Calculated properties

Crystal  Symmetry  Functional  V/N [A^3/atom]
ThFe2Be2  Fmmm  r2SCAN  14.7
AuPO3  Cc  HSE06  20.4